1. cluster of 5 Pd atoms on the clean Ti termination of TiN(111), lowest form found, unreacted with the surface: DFT-PBEsol (remark: the same calculation in r2SCAN+rVV10 missed its lab check; includes a change of the slab's own moment; a larger cell may hold a lower, longer shape; the program warned about an electronic state; the slab's magnetism may be an artefact) −E_form per atom of the adsorbed cluster, relative to isolated adatoms (positive = stable) 0.22 eV, energy required to detach a single atom from the cluster onto the bare surface as an isolated adatom 0.37 eV
2. 5-atom Rh cluster supported on α-cristobalite SiO2(101) with a single-silanol density of 4.9 nm⁻², lowest form found, unreacted with the surface: r²SCAN+rVV10 (remark: this method missed its lab check; may include a change of the surface itself; rests on an intact structure that is metastable against reacting with the surface) −E_form per atom of the adsorbed cluster, relative to isolated adatoms (positive = stable) 1.69 eV, energy required to detach a single atom from the cluster onto the bare surface as an isolated adatom 2.39 eV, formation energy per atom with respect to bulk metal 2.83 eV, average energy per atom needed to remove all atoms of the cluster from the surface to vacuum as free atoms 2.96 eV, energy to split into supported clusters of 3 and 2 atoms 3.51 eV